hybrid DFT (HSE06) predicts that a sheet of GeBi2Se4 (remark: doubtful) has an electron affinity of 4.71 eV.

mBEEF predicts that Sc3SiS2 (Immm) (+1% biaxial (001) strain at constant perpendicular cell length) has a density of states within about 0.2 eV of the Fermi level of 0.297 states/eV per atom.

MACE-MPA-0 (machine-learned potential) predicts that Zr2NbNi4Si4 (Imm2) has a shear modulus (Hill average) of 106.6 GPa, a Young's modulus (Hill average) of 265.7 GPa, a Poisson's ratio (Hill average) of 0.246, a longitudinal speed of sound in a polycrystal of 6.863 km/s, a transverse speed of sound in a polycrystal of 3.985 km/s and an elastic Debye temperature of 546.3 K.

DFT (r2SCAN) gives MgAgCd2Te4 (Ama2) an elastic Debye temperature of 136.5 K.